{"compound": "zinc-blende GaAs", "space_group": "F-43m", "system": "Mn on Ga's site, charge 0, spin 2, about C3v symmetry, nucleus: As with 3 Ga at 2.43 to 2.44 Å and 1 Mn at 2.50 Å, 2.5 Å from the atom with the most spin, mean of 3 alike", "method": "r²SCAN on HSE06 geometries", "quadrupole coupling constant e²qQ/h of ⁷⁵As [MHz]": -82.8, "net unpaired spin inside the atomic Voronoi polyhedron [electrons]": -0.014}